Simulation summary

DFT (r2SCAN) predicts that P63mc 4H-SiC with 6.25% Zn occupancy of the Si sublattice (3.0×10²¹ cm⁻³) (periodic neutral impurity centers of 3m symmetry, hexagonal site with a first shell of 4 C, pristine r2SCAN lattice vectors, non-SOC calculation) (remark: not checked against measurements; another form is close in energy, and other methods may prefer it; its carriers are neither clearly free nor bound; the valence band edge is ill-defined) has a theoretical average majority-spin in-gap impurity band energy relative to the VBM of 0.24 eV, a theoretical bottom of the majority-spin impurity band in the band gap, measured from the valence band maximum of -0.24 eV, a theoretical in-gap impurity band (IB) upper edge for majority spin (VBM = 0) of 0.59 eV, a fractional occupation of the majority-spin impurity band in the band gap of 39 %, a Zn site-projected character of the majority-spin impurity band (IB) within the bandgap of 18 % and a total projected weight on Zn's neighbors of the in-gap impurity states in the majority spin channel of 54 %.
HSE06 on r²SCAN geometries gives Ce_Mg-doped MgZnO2 (Pmc21) at 12.5% site fraction, 2.6×10²¹ Ce/cm³ (atomically ordered alloy, neutral dopants on a regular lattice, r2SCAN cell of the dopant-free crystal, SOC off) (remark: not checked against measurements) a theoretical average majority-spin in-gap impurity band energy relative to the VBM of 2.63 eV, a theoretical bottom of the majority-spin impurity band in the band gap, measured from the valence band maximum of 2.63 eV, a theoretical in-gap impurity band (IB) upper edge for majority spin (VBM = 0) of 2.64 eV, a fractional occupation of the majority-spin impurity band in the band gap of 100 %, a Ce site-projected character of the majority-spin impurity band (IB) within the bandgap of 99 % and a total projected weight on Ce's neighbors of the in-gap impurity states in the majority spin channel of 1 %.
r²SCAN on r²SCAN+rVV10 geometries gives substitutionally doped 2H-MoTe2 (P63/mmc, Br on Te, site fraction 6.25%, N_Br = 1.6×10²¹ cm⁻³) (bulk layered material, dopants in the neutral charge state, periodically repeated, pristine-host r2SCAN+rVV10 cell, Cs (m) point symmetry at the dopant site, without SOC) (remark: not checked against measurements; another form is close in energy, and other methods may prefer it; its carriers are neither clearly free nor bound) a theoretical average majority-spin in-gap impurity band energy relative to the VBM of 0.55 eV, a theoretical bottom of the majority-spin impurity band in the band gap, measured from the valence band maximum of 0.29 eV, a theoretical in-gap impurity band (IB) upper edge for majority spin (VBM = 0) of 0.74 eV, a fractional occupation of the majority-spin impurity band in the band gap of 98 %, a Br site-projected character of the majority-spin impurity band (IB) within the bandgap of 3 % and a total projected weight on Br's neighbors of the in-gap impurity states in the majority spin channel of 72 %.
TASK on r²SCAN geometries predicts that R-3c α-Ga2O3 with 1.56% Nb_Ga (Nb concentration 6.5×10²⁰ cm⁻³) (neutral dopants in a periodic supercell, undoped r2SCAN lattice parameters, without SOC) (remark: not checked against measurements) has a theoretical average majority-spin in-gap impurity band energy relative to the VBM of 4.47 eV, a theoretical bottom of the majority-spin impurity band in the band gap, measured from the valence band maximum of 4.47 eV, a theoretical in-gap impurity band (IB) upper edge for majority spin (VBM = 0) of 4.47 eV, a fractional occupation of the majority-spin impurity band in the band gap of 99 %, a Nb site-projected character of the majority-spin impurity band (IB) within the bandgap of 81 % and a total projected weight on Nb's neighbors of the in-gap impurity states in the majority spin channel of 10 %.